Calculated properties

compound  symmetry  case  functional  calculated energy gap [eV]
monoclinic BaBiO3  C2/m  +2% biaxial strain in the (001) plane  HSE12s  1.01
Ga2SnTe4  C2/m  -  r²SCAN  0.00
ScAl3N4  R3m  +0.75% biaxial strain in the (0001) plane  TASK  4.24
Sr2HgO2Cl2  C2/m  +0.5% biaxial strain in the (001) plane  HSE06  4.95